Simulation summary

trigonal Ag1 Cu5 Li11 Na1 Sn6 (P3m1, No. 156) / r²SCAN / crystal density: 5.32 g/cm3 / decomposition energy (negative if stable): 27 meV per atom / atomisation energy per atom: 2.81 eV/atom / Fermi-level density of states: 0.27 per eV per atom
tetragonal Ag2 Cu1 O4 (I41/a, No. 88) / r²SCAN+U+rVV10 / crystal density: 7.11 g/cm3 / decomposition energy (negative if stable): 78 meV per atom
rhombohedral N24 Ta7 Ti9 (R-3, No. 148) / r²SCAN / crystal density: 7.66 g/cm3 / decomposition energy (negative if stable): 86 meV per atom / atomisation energy per atom: 6.72 eV/atom / Fermi-level density of states: 0.22 per eV per atom
rhombohedral Hf3 N4 Na2 (R-3m, No. 166) / r²SCAN / crystal density: 8.25 g/cm3 / atomisation energy per atom: 5.97 eV/atom / Fermi-level density of states: 0.18 per eV per atom
Ta3Co4Be7Si (Fm-3m) / r²SCAN / crystal density: 8.99 g/cm3 / decomposition energy (negative if stable): 19 meV per atom / atomisation energy per atom: 5.27 eV/atom / Fermi-level density of states: 0.42 per eV per atom
half-Heusler ZrNiSn (F-43m, No. 216) / r²SCAN / crystal density: 7.81 g/cm3 / decomposition energy (negative if stable): -204 meV per atom / atomisation energy per atom: 5.29 eV/atom; vs measured: density 7.81 g/cm³ (MgAgAs type, X-ray density, X-ray powder diffraction)
monoclinic Ag2 Au4 Pt3 (Cm, No. 8) / r²SCAN+rVV10 / crystal density: 17.89 g/cm3 / decomposition energy (negative if stable): 74 meV per atom / atomisation energy per atom: 4.41 eV/atom / Fermi-level density of states: 0.33 per eV per atom
triclinic Fe2 Mo1 O12 W2 (P-1, No. 2) / r²SCAN+U / crystal density: 4.35 g/cm3 / decomposition energy (negative if stable): 29 meV per atom
tetragonal Bi1 H1 Hf2 (P4/nmm, No. 129) / r²SCAN+rVV10 / crystal density: 11.88 g/cm3 / decomposition energy (negative if stable): 80 meV per atom / atomisation energy per atom: 4.86 eV/atom / Fermi-level density of states: 0.36 per eV per atom
triclinic Br4 S1 Sb2 (P1, No. 1) / r²SCAN+rVV10 / crystal density: 4.62 g/cm3 / atomisation energy per atom: 2.64 eV/atom
TaSi2N4 (P-6m2) / r²SCAN / crystal density: 5.93 g/cm3 / atomisation energy per atom: 6.38 eV/atom / Fermi-level density of states: 0.188 per eV per atom
tetragonal Al3 Co5 (I4/mmm, No. 139) / r²SCAN / crystal density: 6.82 g/cm3 / decomposition energy (negative if stable): 28 meV per atom / atomisation energy per atom: 4.68 eV/atom / Fermi-level density of states: 0.20 per eV per atom